Calculated properties

DFT-r2SCAN predicts that the (110) facet of tetragonal Ir5TiSc4 (P4/mmm) (8.7 Å film) has a mean distance to the nearest neighbour of 2.678 Å, a distance between the film's outermost nuclei of 6.963 Å and a shortest distance between two atoms of 2.507 Å.

DFT-HSE06 gives the (001) facet of monoclinic CsTeSe3 (P21/c) (6.5 Å film) a mean distance to the nearest neighbour of 2.656 Å, a distance between the film's outermost nuclei of 5.261 Å and a shortest distance between two atoms of 2.364 Å.

DFT-HSE06 gives the (001) facet of tetragonal CdPb4S5 (I4/m) (11.7 Å film) a mean distance to the nearest neighbour of 2.698 Å, a distance between the film's outermost nuclei of 8.873 Å and a shortest distance between two atoms of 2.656 Å.

rVV10 predicts that a 2D form of monoclinic Sn2CaBr6 (C2/m) (1 layer) has a mean distance to the nearest neighbour of 2.960 Å, a height between the outermost atoms of 3.445 Å, a lattice constant a of 4.295 Å and a lattice constant b of 22.51 Å.

DFT-r2SCAN predicts that the (001) facet of tetragonal Al2Ru (I4/mmm) (8.4 Å film) has a mean distance to the nearest neighbour of 2.573 Å, a distance between the film's outermost nuclei of 6.827 Å and a shortest distance between two atoms of 2.568 Å.

DFT-r2SCAN gives the (001) facet of orthorhombic ordered PbS0.8Te0.2 (Immm) (10.6 Å film) a mean distance to the nearest neighbour of 2.857 Å, a distance between the film's outermost nuclei of 8.660 Å and a shortest distance between two atoms of 2.799 Å.

DFT-r2SCAN gives the (100) facet of tetragonal Ga3CuLa (I4mm) (4.2 Å film) a mean distance to the nearest neighbour of 2.621 Å, a distance between the film's outermost nuclei of 2.375 Å and a shortest distance between two atoms of 2.481 Å.

DFT-r2SCAN predicts that the (001) facet of L-Mg2NF (7.5 Å film) has a mean distance to the nearest neighbour of 2.097 Å, a distance between the film's outermost nuclei of 5.582 Å and a shortest distance between two atoms of 2.082 Å.

r2SCAN+D3(BJ) gives a sheet of Hf3Ti2S10 (C2/m) (1 layer) a mean distance to the nearest neighbour of 2.469 Å, a height between the outermost atoms of 2.934 Å, a lattice constant a of 3.559 Å and a lattice constant b of 30.70 Å.

DFT-PBEsol predicts that a (001)-oriented slab of Rh2B (about 8 Å thick, with Ru for the outermost Rh) has a mean distance to the nearest neighbour of 2.059 Å, a height between the outermost atoms of 6.239 Å and a distance from a replaced site to the nearest atom of the rest of the film of 2.035 Å.

DFT-PBEsol gives the (010) facet of orthorhombic iron tetraboride (5.3 Å film) a mean distance to the nearest neighbour of 1.729 Å, a distance between the film's outermost nuclei of 4.638 Å and a shortest distance between two atoms of 1.620 Å.

DFT-r2SCAN gives the (001) surface of Ba2AgO4 (I4/mmm) (12.9 Å film) a mean distance to the nearest neighbour of 2.236 Å, a distance between the film's outermost nuclei of 10.59 Å and a shortest distance between two atoms of 2.030 Å.

DFT-PBEsol predicts that a (10-10)-oriented slab of Nb2YB6 (about 14 Å thick ({11-20} on the underlying hexagonal axes), with Cr for the outermost Nb) has a mean distance to the nearest neighbour of 1.976 Å, a height between the outermost atoms of 12.49 Å and a distance from a replaced site to the nearest atom of the rest of the film of 2.270 Å.

DFT-r2SCAN gives the (10-10) facet of hexagonal CuMgP (P-62m) (16.3 Å film) a mean distance to the nearest neighbour of 2.444 Å, a distance between the film's outermost nuclei of 15.18 Å and a shortest distance between two atoms of 2.332 Å.

DFT-r2SCAN predicts that the (11-20) surface of TaCrGaC (P-3m1) (4.5 Å film) has a mean distance to the nearest neighbour of 2.119 Å, a distance between the film's outermost nuclei of 3.060 Å and a shortest distance between two atoms of 1.874 Å.

DFT-r2SCAN gives orthorhombic PtPd7Ru (Imm2) (remark: doubtful: the cells may be in different spin or electronic states, so their differences needn't come from the stated change) a mean distance to the nearest neighbour of 2.739 Å, a lattice constant a of 3.924 Å, a lattice constant b of 8.304 Å, a lattice constant c of 8.311 Å, a mean distance from Pt to its 12 nearest neighbours of 2.777 Å and a mean distance from Pd to its 12 nearest neighbours of 2.773 Å.

DFT-PBEsol predicts that a (001)-oriented slab of SnGaMn (about 12 Å thick, with Zn for the outermost Sn) has a mean distance to the nearest neighbour of 2.554 Å, a height between the outermost atoms of 9.097 Å and a distance from a replaced site to the nearest atom of the rest of the film of 2.526 Å.

DFT-r2SCAN gives the (110) facet of tetragonal AlCoIrTi (P4mm) (4.3 Å film) a mean distance to the nearest neighbour of 2.451 Å, a distance between the film's outermost nuclei of 2.368 Å and a shortest distance between two atoms of 2.399 Å.

DFT-r2SCAN gives the (010) facet of monoclinic MoTaN (Cm) (4.4 Å film) a mean distance to the nearest neighbour of 2.014 Å, a distance between the film's outermost nuclei of 3.147 Å and a shortest distance between two atoms of 1.924 Å.

DFT-r2SCAN gives the (010) facet of monoclinic Sn2Au2Sr (P21/m) (6.9 Å film) a mean distance to the nearest neighbour of 2.882 Å, a distance between the film's outermost nuclei of 5.294 Å and a shortest distance between two atoms of 2.705 Å.

DFT-r2SCAN predicts that the (100) surface of Y3Ir (Pnma) (10.7 Å film) has a mean distance to the nearest neighbour of 2.763 Å, a distance between the film's outermost nuclei of 9.951 Å and a shortest distance between two atoms of 2.614 Å.

DFT-r2SCAN predicts that the (10-10) facet of hexagonal In3PdCa3Ge2 (P-62m) (6.3 Å film) has a mean distance to the nearest neighbour of 2.893 Å, a distance between the film's outermost nuclei of 5.255 Å and a shortest distance between two atoms of 2.814 Å.

DFT-r2SCAN predicts that the (11-20) facet of trigonal LaMg2As2 (P-3m1) (10.9 Å film) has a mean distance to the nearest neighbour of 2.723 Å, a distance between the film's outermost nuclei of 8.867 Å and a shortest distance between two atoms of 2.618 Å.

DFT-PBEsol gives a (110)-oriented slab of FeNi (about 10 Å thick ({110} on the underlying cubic axes), with Mo for the outermost Fe) a mean distance to the nearest neighbour of 2.424 Å, a height between the outermost atoms of 8.547 Å and a distance from a replaced site to the nearest atom of the rest of the film of 2.432 Å.

DFT-HSE06 predicts that the (11-20) surface of MgCd3STe3 (R3m) (11.2 Å film) has a mean distance to the nearest neighbour of 2.678 Å, a distance between the film's outermost nuclei of 9.699 Å and a shortest distance between two atoms of 2.464 Å.

DFT-PBEsol gives the (11-20) facet of trigonal Ga3InN2As2 (P3m1) (9.1 Å film) a mean distance to the nearest neighbour of 2.135 Å, a distance between the film's outermost nuclei of 8.832 Å and a shortest distance between two atoms of 1.828 Å.

DFT-HSE06 predicts that the (11-20) surface of Sr2CdO3 (P-3m1) (10.6 Å film) has a mean distance to the nearest neighbour of 2.337 Å, a distance between the film's outermost nuclei of 9.026 Å and a shortest distance between two atoms of 2.181 Å.

DFT-HSE06 gives the (11-20) facet of rhombohedral LuKO2 (R-3m) (10.1 Å film) a mean distance to the nearest neighbour of 2.287 Å, a distance between the film's outermost nuclei of 9.063 Å and a shortest distance between two atoms of 2.078 Å.

DFT-HSE06 gives the (100) facet of tetragonal CdCs2GeTe4 (I-42m) (9.0 Å film) a mean distance to the nearest neighbour of 2.921 Å, a distance between the film's outermost nuclei of 7.513 Å and a shortest distance between two atoms of 2.596 Å.

DFT-r2SCAN predicts that the (10-11) facet of rhombohedral In3Se2 (R-3m) (7.0 Å film) has a mean distance to the nearest neighbour of 2.769 Å, a distance between the film's outermost nuclei of 6.128 Å and a shortest distance between two atoms of 2.703 Å.

DFT-r2SCAN gives the (11-20) surface of InAsF6 (R-3) (15.2 Å film) a mean distance to the nearest neighbour of 1.878 Å, a distance between the film's outermost nuclei of 13.79 Å and a shortest distance between two atoms of 1.721 Å.

DFT-PBEsol gives the (010) facet of orthorhombic Rh3Mn2Ge (Cmmm) (12.8 Å film) a mean distance to the nearest neighbour of 2.526 Å, a distance between the film's outermost nuclei of 10.78 Å and a shortest distance between two atoms of 2.449 Å.